formula	symmetry	case	theory	remark	result
anatase titanium(IV) oxide	I4_1/amd	copper hopping between interstitial positions, path: the lowest for long-range travel, charge +1	DFT-r2SCAN	not checked against measurements	migration barrier at a hydrostatic volume change of -1.5% 0.606 eV; migration barrier at a hydrostatic volume change of +1.5% 0.554 eV; migration barrier at -2% biaxial strain in the (001) plane 0.594 eV; migration barrier at +2% biaxial strain in the (001) plane 0.540 eV; migration barrier at -1% strain under uniaxial stress along [100] in the most favourable orientation 0.515 eV; migration barrier at +1% strain under uniaxial stress along [100] in the most favourable orientation 0.509 eV
θ-aluminum(III) oxide	-	V_{Al}-mediated Y_{Al} diffusion, path: the lowest for long-range travel along one line, charge -3	DFT-r2SCAN	a rival form or path lies close; not checked against measurements	migration barrier at a hydrostatic volume change of -1.5% 3.154 eV; migration barrier at a hydrostatic volume change of +1.5% 3.052 eV; migration barrier at -2% biaxial strain in the (001) plane 3.291 eV; migration barrier at +2% biaxial strain in the (001) plane 3.054 eV; migration barrier at -1% strain under uniaxial stress along [100] 2.860 eV; migration barrier at +1% strain under uniaxial stress along [100] 3.347 eV
metallic silver (Ag)	Fm-3m	V_{Ag}-mediated Mn_{Ag} diffusion, path: the lowest for long-range travel	DFT-PBEsol	a rival form or path lies close; this method missed its lab check	migration barrier at a hydrostatic volume change of -1.5% 0.786 eV; migration barrier at a hydrostatic volume change of +1.5% 0.717 eV; migration barrier at -2% biaxial strain in the (111) plane in the most favourable orientation 0.789 eV; migration barrier at +2% biaxial strain in the (111) plane in the most favourable orientation 0.671 eV; migration barrier at -1% strain under uniaxial stress along [100] in the most favourable orientation 0.728 eV; migration barrier at +1% strain under uniaxial stress along [100] in the most favourable orientation 0.696 eV
zircon-type hafnium(IV) silicate	-	palladium hopping between interstitial positions, path: the lowest for long-range travel along one line, charge +2	DFT-r2SCAN	not checked against measurements	migration barrier at a hydrostatic volume change of -1.5% 0.885 eV; migration barrier at a hydrostatic volume change of +1.5% 0.875 eV; migration barrier at -2% biaxial strain in the (001) plane 0.948 eV; migration barrier at +2% biaxial strain in the (001) plane 0.807 eV; migration barrier at -1% strain under uniaxial stress along [100] in the most favourable orientation 0.912 eV; migration barrier at +1% strain under uniaxial stress along [100] in the most favourable orientation 0.877 eV
bromellite (beryllium monoxide)	-	V_{Be}-mediated Ti_{Be} diffusion, path: the lowest for long-range travel within one plane, charge 0	DFT-r2SCAN	a rival form or path lies close; not checked against measurements	migration barrier at a hydrostatic volume change of -1.5% 2.464 eV; migration barrier at a hydrostatic volume change of +1.5% 2.302 eV; migration barrier at -2% biaxial strain in the (001) plane 2.867 eV; migration barrier at +2% biaxial strain in the (001) plane 1.959 eV; migration barrier at -1% strain under uniaxial stress along [100] in the most favourable orientation 2.481 eV; migration barrier at +1% strain under uniaxial stress along [100] in the most favourable orientation 2.274 eV
cubic Y2O3	Ia-3	Sn migration by the interstitial mechanism, path: the lowest for long-range travel, charge +4	DFT-r2SCAN	a rival form or path lies close; not checked against measurements	migration barrier at a hydrostatic volume change of -1.5% 1.890 eV; migration barrier at a hydrostatic volume change of +1.5% 1.671 eV; migration barrier at -2% biaxial strain in the (001) plane in the most favourable orientation 1.658 eV; migration barrier at +2% biaxial strain in the (001) plane in the most favourable orientation 1.171 eV; migration barrier at -1% strain under uniaxial stress along [110] in the most favourable orientation 1.666 eV; migration barrier at +1% strain under uniaxial stress along [110] in the most favourable orientation 1.568 eV
3C-carborundum	-	molybdenum hopping between interstitial positions, path: the lowest for long-range travel, charge +1	DFT-r2SCAN	not checked against measurements	migration barrier at a hydrostatic volume change of -1.5% 1.686 eV; migration barrier at a hydrostatic volume change of +1.5% 1.677 eV; migration barrier at -2% biaxial strain in the (001) plane in the most favourable orientation 1.728 eV; migration barrier at +2% biaxial strain in the (001) plane in the most favourable orientation 1.699 eV; migration barrier at -1% strain under uniaxial stress along [110] in the most favourable orientation 1.685 eV; migration barrier at +1% strain under uniaxial stress along [110] in the most favourable orientation 1.713 eV
carbon (C)	Fd-3m	V_{C}-mediated Se_{C} diffusion, path: the lowest for long-range travel, charge 0	DFT-r2SCAN	depends on the cell's size; a rival form or path lies close; this method missed its lab check	migration barrier at a hydrostatic volume change of -1.5% 8.979 eV; migration barrier at a hydrostatic volume change of +1.5% 8.587 eV; migration barrier at -2% biaxial strain in the (001) plane in the most favourable orientation 8.639 eV; migration barrier at +2% biaxial strain in the (001) plane in the most favourable orientation 7.836 eV; migration barrier at -1% strain under uniaxial stress along [110] in the most favourable orientation 8.690 eV; migration barrier at +1% strain under uniaxial stress along [110] in the most favourable orientation 8.635 eV
alpha-quartz germanium(IV) oxide	-	fluorine hopping between interstitial positions, path: the lowest for long-range travel along one line, charge +1	DFT-r2SCAN	a rival form or path lies close; not checked against measurements	migration barrier at a hydrostatic volume change of -1.5% 1.033 eV; migration barrier at a hydrostatic volume change of +1.5% 1.007 eV; migration barrier at -2% biaxial strain in the (001) plane 1.009 eV; migration barrier at +2% biaxial strain in the (001) plane 1.022 eV; migration barrier at -1% strain under uniaxial stress along [100] in the most favourable orientation 0.999 eV; migration barrier at +1% strain under uniaxial stress along [100] in the most favourable orientation 1.019 eV
fluorite calcium difluoride	-	V_{Ca}-mediated In_{Ca} diffusion, path: the lowest for long-range travel, charge -1	DFT-r2SCAN	a rival form or path lies close; not checked against measurements	migration barrier at a hydrostatic volume change of -1.5% 2.627 eV; migration barrier at a hydrostatic volume change of +1.5% 2.326 eV; migration barrier at -2% biaxial strain in the (001) plane in the most favourable orientation 2.609 eV; migration barrier at +2% biaxial strain in the (001) plane in the most favourable orientation 2.117 eV; migration barrier at -1% strain under uniaxial stress along [110] in the most favourable orientation 2.443 eV; migration barrier at +1% strain under uniaxial stress along [110] in the most favourable orientation 2.407 eV